Q: What does DFT (PBE) give for a sheet of Ga4SeS5?
A: The ionization potential is 5.9 eV.

Q: What does optB88-vdW give for an atomically thin sheet of HfZrS₄?
A: The ionization potential is 6.7 eV.

Q: What does r2SCAN meta-GGA give for an atomically thin sheet of WMoS₄ (-1.5% biaxial strain in its plane)?
A: The ionization potential is 6.0 eV.

Q: What does PW91 give for an atomically thin sheet of W₃MoS₇Te (-1.2% biaxial strain in its plane) (remark: doubtful)?
A: The ionization potential is 5.3 eV.

Q: What does DFT (PBEsol) give for an atomically thin sheet of W₂Se₃O (remark: doubtful)?
A: The ionization potential is 4.6 eV.

Task: estimate the HSE06@PBE result for a sheet of GeSb2Se4 (remark: doubtful).
Answer: ionization potential 5.9 eV

Task: estimate the DFT (PBEsol) result for an atomically thin sheet of Ge₄P₂BrCl (+6% uniaxial strain in its plane, at right angles to a shortest lattice vector) (remark: doubtful).
Answer: ionization potential 5.4 eV

Q: What does SCAN give for an atomically thin sheet of ZrS₂ (+1.5% uniaxial strain along a shortest lattice vector, other dimensions held)?
A: The ionization potential is 6.8 eV.